Calculated properties

HSE06 + spin-orbit coupling predicts that In0.875Ga0.125As/Al0.5Ga0.5As0.5Sb0.5 on In0.375Al0.625As(001) has an electron barrier from the first layer into the second of 1.16 eV, a hole barrier from the first layer into the second of -0.0767 eV, a computed first layer's gap of 0.376 eV and a computed second layer's gap of 1.46 eV.
a dielectric-dependent hybrid + spin-orbit coupling predicts that the PbTiO3/LaGaO3 heterojunction (substrate: PbTiO3(001)) (remark: this method failed a lab check: barrier for electrons) has an electron barrier from the first layer into the second of 2.02 eV.
HSE06 + spin-orbit coupling gives the GaAs1−xSbx (x = 0.6875)/InxAl1−xAs (x = 0.5) heterojunction (substrate: In0.875Al0.125As(001)) an electron barrier from the first layer into the second of 0.00378 eV, a hole barrier from the first layer into the second of 0.668 eV, a computed first layer's gap of 0.467 eV and a computed second layer's gap of 1.14 eV.
HSE06 + spin-orbit coupling predicts that In0.4375Ga0.5625As/In0.1875Al0.8125As0.75Sb0.25 on In0.5Al0.5As(001) has an electron barrier from the first layer into the second of 0.860 eV, a hole barrier from the first layer into the second of 0.136 eV, a computed first layer's gap of 0.645 eV and a computed second layer's gap of 1.64 eV.